First-principles data

[rev-vdW-DF2] Al(N(CH₃)₂)Cl₂ adsorbed on Al/Co-terminated CoAl(110) (remark: this method missed its lab check on binding energies; some starts fell apart, so it may be short-lived): adsorption free energy in the harmonic approximation at 200 °C and 10 Pa = -0.90 eV, adsorption free energy in the harmonic approximation at 300 °C and 10 Pa = -0.62 eV, adsorption free energy in the harmonic approximation at 400 °C and 10 Pa = -0.34 eV
[optB88-vdW//rev-vdW-DF2] CF2CCHC(CF2)OH adsorbed on Al-terminated θ-CuAl2(001) (remark: the same calculation in rev-vdW-DF2 missed its lab check on binding energies; some starts fell apart, so it may be short-lived): adsorption free energy in the harmonic approximation at 200 °C and 10 Pa = -1.92 eV, adsorption free energy in the harmonic approximation at 300 °C and 10 Pa = -1.59 eV, adsorption free energy in the harmonic approximation at 400 °C and 10 Pa = -1.26 eV